DFT results

Zr$_2$VAl$_3$ (space group P6$_3$/mmc, #194) was studied in PBEsol, where its V/N equals 17.4 Å3/atom. Within r2SCAN+rVV10, RuPd$_3$P$_5$ (space group Pc, #7) is found to have a mass density of 6.79 g/cc, an E$_{compound}$ − E$_{competing}$ phases of 98 meV atom⁻¹, a cohesive energy E$_c$ of 4.67 eV per atom and an electronic density of states at the Fermi level N(E$_F$) of 0.21 per eV per atom. Mg$_3$VO$_4$ (space group P2/c, #13) was studied in HSE06, where its ΔE$_f$ equals -2.72 eV per atom. SrNbWO$_6$ (space group P2$_1$/m, #11) was studied in r2SCAN, where its magnetic moment equals 0.00 μB/atom. AlVO$_2$(BO$_3$) (space group Pmma, #51) was studied in r2SCAN+U, where its mass density equals 3.37 g/cc and its E$_{compound}$ − E$_{competing}$ phases equals 102 meV atom⁻¹. Within PBEsol, the (101) surface of TiVAs2 (space group P21/m) is found to have a workfunction of 4.64 eV. W$_2$CuSn (space group Pm, #6) was studied in r2SCAN, where its V/N equals 18.4 Å3/atom. Y$_3$Sc(OH)$_{12}$ (space group Pm, #6) was studied in vdW-DF3-opt2, where its V/N equals 8.3 Å3/atom. Within r2SCAN+rVV10, PtSi2P4 (space group P2/m) is found to have a mass density of 4.71 g/cc, an E$_{compound}$ − E$_{competing}$ phases of 48 meV atom⁻¹ and a cohesive energy E$_c$ of 4.67 eV per atom. Within r2SCAN, Sr$_7$Bi$_8$Ru$_6$O$_{42}$ (space group P3, #143) is found to have a mass density of 6.22 g/cc, an E$_{compound}$ − E$_{competing}$ phases of 20 meV atom⁻¹ and a cohesive energy E$_c$ of 4.54 eV per atom. Within r2SCAN, the Co$_3$NiAlSi$_3$ (01-12) surface (space group R3, #146) (ISPIN = 1) is found to have an E$_{surf}$ of 2.23 J/m2. Within r2SCAN, Ca$_2$La$_3$Ge$_5$ (space group Cmcm, #63) is found to have a V/N of 26.2 Å3/atom.